Calculated properties

[DFT (r2SCAN)] LiMg2InSe4 (Ama2): onset of strong absorption (10 per μm) = 3.143 eV, reflectance at 589 nm = 17.85 %, refractive index at 589 nm = 2.457, extinction coefficient at 589 nm = 0.115, refractive index at 193 nm = 2.305, extinction coefficient at 193 nm = 1.750
[B3LYP] Si2AsNO (P21): onset of strong absorption (10 per μm) = 4.317 eV, reflectance at 589 nm = 16.44 %, refractive index at 589 nm = 2.364, extinction coefficient at 589 nm = 0.000, refractive index at 193 nm = 2.530, extinction coefficient at 193 nm = 1.451
[sX-LDA] PtSiS3 (C2/m): onset of strong absorption (10 per μm) = 3.284 eV, reflectance at 589 nm = 22.02 %, refractive index at 589 nm = 2.769, extinction coefficient at 589 nm = 0.000, refractive index at 193 nm = 2.603, extinction coefficient at 193 nm = 1.226
[PBE0] wurtzite AlN (P6_3mc): onset of strong absorption (10 per μm) = 7.308 eV, reflectance at 589 nm = 10.46 %, refractive index at 589 nm = 1.956, extinction coefficient at 589 nm = 0.000, refractive index at 193 nm = 2.386, extinction coefficient at 193 nm = 0.019 [expt.: refractive index = 2.15 (infrared)]
[HSE06+D3(BJ)] SnSiS2Te2 (P2_1): onset of strong absorption (10 per μm) = 2.466 eV, reflectance at 589 nm = 24.42 %, refractive index at 589 nm = 2.954, extinction coefficient at 589 nm = 0.005, refractive index at 193 nm = 2.219, extinction coefficient at 193 nm = 1.639
[DFT (r2SCAN)] Ca2Pb4TeSe3S2 (Pmm2): onset of strong absorption (10 per μm) = 2.005 eV, reflectance at 589 nm = 38.00 %, refractive index at 589 nm = 4.128, extinction coefficient at 589 nm = 0.580, refractive index at 193 nm = 1.138, extinction coefficient at 193 nm = 2.054
[GW (G₀W₀@PBEsol)] ordered OsSi0.25Ge0.75 (R3): onset of strong absorption (10 per μm) = 1.249 eV, reflectance at 589 nm = 48.91 %, refractive index at 589 nm = 4.944, extinction coefficient at 589 nm = 1.838, refractive index at 193 nm = 3.284, extinction coefficient at 193 nm = 2.423
[hybrid DFT (HSE06)] ordered MgAs0.5P3.5 (P1): onset of strong absorption (10 per μm) = 2.857 eV, reflectance at 589 nm = 28.33 %, refractive index at 589 nm = 3.273, extinction coefficient at 589 nm = 0.097, refractive index at 193 nm = 2.540, extinction coefficient at 193 nm = 2.439
[HSE12s] Ra2NaAg3Si2S8 (P2): onset of strong absorption (10 per μm) = 4.071 eV, reflectance at 589 nm = 17.45 %, refractive index at 589 nm = 2.435, extinction coefficient at 589 nm = 0.000, refractive index at 193 nm = 2.752, extinction coefficient at 193 nm = 1.387
[hybrid DFT (HSE06)] CaH4O2BrCl (Cm): onset of strong absorption (10 per μm) = 6.886 eV, reflectance at 589 nm = 5.184 %, refractive index at 589 nm = 1.590, extinction coefficient at 589 nm = 0.000, refractive index at 193 nm = 1.943, extinction coefficient at 193 nm = 0.017
[DFT (r2SCAN)] LuSc3In2F14 (Imm2): onset of strong absorption (10 per μm) = 4.748 eV, reflectance at 589 nm = 7.053 %, refractive index at 589 nm = 1.723, extinction coefficient at 589 nm = 0.000, refractive index at 193 nm = 1.284, extinction coefficient at 193 nm = 0.772
[BEEF-vdW] InGaS3 (Cmc21): onset of strong absorption (10 per μm) = 2.700 eV, reflectance at 589 nm = 25.41 %, refractive index at 589 nm = 3.025, extinction coefficient at 589 nm = 0.147, refractive index at 193 nm = 2.024, extinction coefficient at 193 nm = 1.718
[SCAN+rVV10] TeO3 (R-3c): onset of strong absorption (10 per μm) = 3.014 eV, reflectance at 589 nm = 16.32 %, refractive index at 589 nm = 2.356, extinction coefficient at 589 nm = 0.019, refractive index at 193 nm = 1.759, extinction coefficient at 193 nm = 0.574
[DFT (r2SCAN)] In4HfSn2O12 (P1): onset of strong absorption (10 per μm) = 3.995 eV, reflectance at 589 nm = 12.89 %, refractive index at 589 nm = 2.121, extinction coefficient at 589 nm = 0.000, refractive index at 193 nm = 2.230, extinction coefficient at 193 nm = 0.673
[M06-HF] Na10CuAgAs4 (P2/m): onset of strong absorption (10 per μm) = 5.688 eV, reflectance at 589 nm = 12.78 %, refractive index at 589 nm = 2.113, extinction coefficient at 589 nm = 0.000, refractive index at 193 nm = 3.191, extinction coefficient at 193 nm = 1.282
[r²SCAN50+SOC] Cs2CdTiO4 (I-4): onset of strong absorption (10 per μm) = 8.549 eV, reflectance at 589 nm = 6.292 %, refractive index at 589 nm = 1.670, extinction coefficient at 589 nm = 0.000, refractive index at 193 nm = 1.839, extinction coefficient at 193 nm = 0.000
[LAK] SrSnO3 (Imma): onset of strong absorption (10 per μm) = 4.306 eV, reflectance at 589 nm = 10.60 %, refractive index at 589 nm = 1.965, extinction coefficient at 589 nm = 0.000, refractive index at 193 nm = 2.236, extinction coefficient at 193 nm = 0.296
[SCAN+rVV10] LaAgSeSO8 (P3m1): onset of strong absorption (10 per μm) = 5.293 eV, reflectance at 589 nm = 8.437 %, refractive index at 589 nm = 1.819, extinction coefficient at 589 nm = 0.000, refractive index at 193 nm = 1.935, extinction coefficient at 193 nm = 0.437
[DFT-PBEsol] BaO2 (Pnma): onset of strong absorption (10 per μm) = 4.034 eV, reflectance at 589 nm = 10.06 %, refractive index at 589 nm = 1.929, extinction coefficient at 589 nm = 0.000, refractive index at 193 nm = 2.236, extinction coefficient at 193 nm = 0.480 [expt.: BaO2 (I4/mmm): refractive index = 1.85 (at 589 nm, greatest principal value)]
[DFT (r2SCAN)] Sn3PbSe2Te2 (Imm2): onset of strong absorption (10 per μm) = 0.945 eV, reflectance at 589 nm = 60.96 %, refractive index at 589 nm = 4.733, extinction coefficient at 589 nm = 3.953, refractive index at 193 nm = 1.278, extinction coefficient at 193 nm = 1.603
[hybrid DFT (HSE06)] LuTaO4 (I41/a): onset of strong absorption (10 per μm) = 6.464 eV, reflectance at 589 nm = 11.61 %, refractive index at 589 nm = 2.034, extinction coefficient at 589 nm = 0.000, refractive index at 193 nm = 2.759, extinction coefficient at 193 nm = 0.112
[DFT-PBEsol] IrBiSe (P213): onset of strong absorption (10 per μm) = 1.203 eV, reflectance at 589 nm = 51.57 %, refractive index at 589 nm = 4.534, extinction coefficient at 589 nm = 2.612, refractive index at 193 nm = 1.449, extinction coefficient at 193 nm = 2.355
[hybrid DFT (HSE06)] LaLuW3O12 (Cc): onset of strong absorption (10 per μm) = 5.472 eV, reflectance at 589 nm = 12.03 %, refractive index at 589 nm = 2.062, extinction coefficient at 589 nm = 0.000, refractive index at 193 nm = 2.743, extinction coefficient at 193 nm = 0.940
[hybrid DFT (HSE06)] Ag3PSe4 (I-42m): onset of strong absorption (10 per μm) = 2.421 eV, reflectance at 589 nm = 24.44 %, refractive index at 589 nm = 2.935, extinction coefficient at 589 nm = 0.230, refractive index at 193 nm = 2.280, extinction coefficient at 193 nm = 1.252
[DFT-PBEsol] andalusite-type Al2GeO5: onset of strong absorption (10 per μm) = 5.317 eV, reflectance at 589 nm = 8.060 %, refractive index at 589 nm = 1.793, extinction coefficient at 589 nm = 0.000, refractive index at 193 nm = 2.057, extinction coefficient at 193 nm = 0.366
[PBEsol0] HfZrTiPtS8 (P2/m): onset of strong absorption (10 per μm) = 2.393 eV, reflectance at 589 nm = 31.12 %, refractive index at 589 nm = 3.523, extinction coefficient at 589 nm = 0.019, refractive index at 193 nm = 2.102, extinction coefficient at 193 nm = 1.417
[hybrid DFT (HSE06)] RhAsP (P2_1/c): onset of strong absorption (10 per μm) = 1.666 eV, reflectance at 589 nm = 43.14 %, refractive index at 589 nm = 4.596, extinction coefficient at 589 nm = 1.008, refractive index at 193 nm = 1.809, extinction coefficient at 193 nm = 2.559
[DFT (r2SCAN)] CsRbLiSb (P2_1/m): onset of strong absorption (10 per μm) = 2.081 eV, reflectance at 589 nm = 29.91 %, refractive index at 589 nm = 3.332, extinction coefficient at 589 nm = 0.501, refractive index at 193 nm = 0.965, extinction coefficient at 193 nm = 0.881
[hybrid DFT (HSE06)] Fe2Ge8As3P5 (P1): onset of strong absorption (10 per μm) = 2.708 eV, reflectance at 589 nm = 37.99 %, refractive index at 589 nm = 4.214, refractive index at 193 nm = 2.328, extinction coefficient at 193 nm = 3.421
[EV93] Li4SrBi2 (C2/m): onset of strong absorption (10 per μm) = 1.720 eV, reflectance at 589 nm = 48.85 %, refractive index at 589 nm = 4.696, extinction coefficient at 589 nm = 2.070, refractive index at 193 nm = 0.717, extinction coefficient at 193 nm = 1.756
[TPSSh] In2AlPAs2 (Pm): onset of strong absorption (10 per μm) = 2.505 eV, reflectance at 589 nm = 31.58 %, refractive index at 589 nm = 3.542, extinction coefficient at 589 nm = 0.279, refractive index at 193 nm = 1.574, extinction coefficient at 193 nm = 2.591
[DFT-PBEsol] BaLuCuS3 (Cmcm): onset of strong absorption (10 per μm) = 2.956 eV, reflectance at 589 nm = 26.15 %, refractive index at 589 nm = 3.088, extinction coefficient at 589 nm = 0.120, refractive index at 193 nm = 2.253, extinction coefficient at 193 nm = 1.673